Calculated properties

With LDA, we obtain for the tetragonal intermetallic Nb₂Au (100) surface in P4/nmm (10.1 Å thin film) a WF of 3.63 eV.
Calculations on a (100) film of TiNi2Al5 (about 8 Å thick (on the ordered crystal's own axes), with Si for the outermost Al) with HSE06 (remark: doubtful) yield a WF of 4.88 eV.
Calculations on the monoclinic intermetallic Au₂Ag₇Ga₂ (010) surface in C2/m (12.0 Å thin film) with r2SCAN+SOC yield a WF of 4.43 eV.
With HSE06, we obtain for the (11-20) surface of W4C3 in R-3m (6.0 Å film) a WF of 4.52 eV.
With BEEF-vdW, we obtain for the tetragonal intermetallic Ca₄AlSn₃ (101) surface in I4/mcm (13.3 Å thin film) a WF of 3.38 eV.
Calculations on the rhombohedral intermetallic Mn₂Bi₃ (101̄1) surface in R3̄c (8.5 Å thin film) with r²SCAN yield a WF of 4.18 eV.
With LDA, we obtain for the (110) surface of half-Heusler HfRhAs in F-43m (6.4 Å film) a WF of 4.42 eV.
Calculations on a Br atom occupying a Se lattice site (BrSe) in a sheet of Pd₂Te₂SeS (site fraction 1/4) with rVV10 (remark: doubtful) yield a WF of 6.13 eV.